LDA run on Ga₇P₂Sb₅ (space group Cm, monoclinic), Zn incorporated on the Ga sublattice (Zn_{Ga}) (site 1 of 7), 1-in-21 replacement (remark: doubtful: it includes the strain energy of another functional's geometry) finished: substitution energy = 0.62 eV
rVV10 run on ScSbSe₂Te (space group P1, triclinic), Cl incorporated on the Te sublattice (Cl_{Te}) (next to 2 Sb and 1 Sc), 1-in-6 replacement finished: substitution energy = -0.51 eV
r²SCAN+D4 run on Bi2S2Se, Br substituting for Se in a sheet, 1 in 7 finished: substitution energy = 0.20 eV
r²SCAN+rVV10 run on FeIr6Pt (space group P4/mmm), Co substituting for Ir (next to 2 Fe, 8 Ir and 2 Pt), 1 in 24 (remark: doubtful: it includes the strain energy of another functional's geometry) finished: substitution energy = 0.03 eV
PBEsol run on In₃Pd₂ (space group P3̄m1, trigonal), Re incorporated on the Pd sublattice (Re_{Pd}), 1-in-12 replacement (remark: doubtful) finished: substitution energy = 2.81 eV
PBEsol run on Pt₂CaO₄ (space group P4₂/mmc, tetragonal), Sb incorporated on the Pt sublattice (Sb_{Pt}), 1-in-8 replacement finished: substitution energy = -1.89 eV
r²SCAN+D3(BJ)-ATM run on VY₃O₆ (space group R3̄, rhombohedral), N incorporated on the O sublattice (N_{O}) (site 2 of 2), 1-in-24 replacement (remark: doubtful: it includes the strain energy of another functional's geometry) finished: substitution energy = 3.41 eV
PBEsol run on Y₅Si₃ (space group P6₃/mcm, hexagonal), Sb incorporated on the Si sublattice (Sb_{Si}), 1-in-12 replacement finished: substitution energy = -0.74 eV
r²SCAN+D3(BJ) run on MoWNbS₆ (space group P3m1, trigonal), As incorporated on the S sublattice (As_{S}) (site 1 of 6), 1-in-24 replacement finished: substitution energy = 2.39 eV
r2SCAN run on Ba2ZnO3 (space group C2/c), Co substituting for Zn, 1 in 4 finished: substitution energy = 1.01 eV
PBEsol run on Ni₉PdCo₃Fe₃ (space group Pm, monoclinic), Au incorporated on the Co sublattice (Au_{Co}) (next to 1 Co, 2 Fe, 7 Ni and 2 Pd), 1-in-6 replacement finished: substitution energy = 0.27 eV
r2SCAN run on MnYbSb₂ (space group P4/nmm, tetragonal), Pb incorporated on the Sb sublattice (Pb_{Sb}) (8-fold site), 1-in-16 replacement (remark: doubtful) finished: substitution energy = 0.72 eV
PBEsol run on AlScN₂ (space group Pm, monoclinic), Si incorporated on the N sublattice (Si_{N}) (site 3 of 6), 1-in-12 replacement finished: substitution energy = 7.73 eV
optB88-vdW run on kawazulite (Bi₂Te₂Se), Hf incorporated on the Bi sublattice (Hf_{Bi}), 1-in-14 replacement (remark: doubtful: it includes the strain energy of another functional's geometry) finished: substitution energy = -1.77 eV
HSE06 run on Cr₂Ag₂SiS₆ (space group C2/m, monoclinic), Br incorporated on the S sublattice (Br_{S}) (3-fold site), 1-in-18 replacement (remark: not the ground state; doubtful: it includes the strain energy of another functional's geometry) finished: substitution energy = 0.69 eV
rVV10 run on Au₂MgF₈ (space group C2/m, monoclinic), Cl incorporated on the F sublattice (Cl_{F}) (site 1 of 3), 1-in-24 replacement finished: substitution energy = 1.61 eV
r2SCAN run on Zn₅CuNi₂ (space group I4/mmm, tetragonal), Li incorporated on the Cu sublattice (Li_{Cu}), 1-in-4 replacement finished: substitution energy = -0.14 eV
r2SCAN run on monoclinic gallium(III) sulfide (space group Cc, monoclinic), Bi incorporated on the S sublattice (Bi_{S}) (site 2 of 3), 1-in-18 replacement finished: substitution energy = 2.28 eV
r²SCAN-L run on Ti₅Se₄ (space group I4/m, tetragonal), Mg incorporated on the Ti sublattice (Mg_{Ti}) (12-fold site), 1-in-15 replacement (remark: doubtful: it includes the strain energy of another functional's geometry) finished: substitution energy = 1.15 eV
r2SCAN run on Ni₄PtHf (space group F4̄3m, cubic), Cu incorporated on the Pt sublattice (Cu_{Pt}), 1-in-4 replacement finished: substitution energy = 0.96 eV
PBEsol run on CoTaSi (space group Pnma, orthorhombic), Ti incorporated on the Ta sublattice (Ti_{Ta}), 1-in-8 replacement finished: substitution energy = -0.33 eV
PBEsol run on Hg₂Cd₄S₅Se (space group P3m1, trigonal), Al incorporated on the Hg sublattice (Al_{Hg}) (next to 1 S and 3 Se), 1-in-6 replacement finished: substitution energy = -1.12 eV
r2SCAN run on GaZn₂PtSc₄ (space group R3̄m, rhombohedral), Ti incorporated on the Sc sublattice (Ti_{Sc}) (8-fold site), 1-in-16 replacement finished: substitution energy = 0.69 eV
AM05 run on GaAuLa₆ (space group C2/m, monoclinic), In incorporated on the Ga sublattice (In_{Ga}), 1-in-4 replacement (remark: doubtful: it includes the strain energy of another functional's geometry) finished: substitution energy = -0.39 eV
PBEsol run on BiZnPd₅ (space group P4/mmm, tetragonal), Sb incorporated on the Bi sublattice (Sb_{Bi}), 1-in-4 replacement finished: substitution energy = -0.65 eV
HSE06 run on SnAlO₃ (space group P3̄1m, trigonal), Cd incorporated on the Al sublattice (Cd_{Al}), 1-in-6 replacement (remark: doubtful: it includes the strain energy of another functional's geometry) finished: substitution energy = 8.95 eV
PET-OMat-S (machine-learned potential) run on Cu₃CaO₄ (space group Cmmm, orthorhombic), Y incorporated on the Ca sublattice (Y_{Ca}), 1-in-4 replacement finished: substitution energy = -1.75 eV
r2SCAN run on Sn₂Si₅ (space group C2/m, monoclinic), B incorporated on the Si sublattice (B_{Si}) (site 2 of 5), 1-in-30 replacement finished: substitution energy = 1.33 eV
r2SCAN run on HfCo₂Si₂ (space group I4/mmm, tetragonal), Ge incorporated on the Co sublattice (Ge_{Co}), 1-in-10 replacement finished: substitution energy = 2.67 eV
AM05 run on BiMoF₆ (space group R3̄, rhombohedral), Pb incorporated on the Bi sublattice (Pb_{Bi}), 1-in-4 replacement (remark: doubtful: it includes the strain energy of another functional's geometry) finished: substitution energy = -0.86 eV
PBEsol run on Al₃Cu₂Ag₃ (space group R3m, rhombohedral), Hg incorporated on the Al sublattice (Hg_{Al}) (next to 9 Al and 3 Cu), 1-in-12 replacement finished: substitution energy = 0.65 eV
PBEsol run on WTi₃Ge₄Si₄ (space group P2, monoclinic), Hf incorporated on the Ti sublattice (Hf_{Ti}) (next to 6 Ge, 4 Si, 2 Ti and 2 W), 1-in-6 replacement finished: substitution energy = 0.20 eV